Computed values

crystal	case	theory	remark	log10 surface reaction rate constant (s⁻¹, from the adsorbed state, 100 °C)	log10 surface reaction rate constant (s⁻¹, from the adsorbed state, 200 °C)	log10 surface reaction rate constant (s⁻¹, from the adsorbed state, 300 °C)	log10 surface reaction rate constant (s⁻¹, from the adsorbed state, 400 °C)
α-cristobalite SiO2(101) at a hydroxyl coverage of 4.9 nm⁻² (one OH per silanol Si)	reaction O-GaMe2* + tBuOH → O-GaMe(OtBu)* + CH4 (co-reactant's ligand exchange; following O-H* + GaMe3 → O-GaMe2* + CH4; the grafted Ga is bonded to one O and one OH of the surface), 1.63 nm² cell	transition-state theory on r2SCAN+rVV10	this method missed its lab check on barriers	-0.9	2.0	3.8	5.1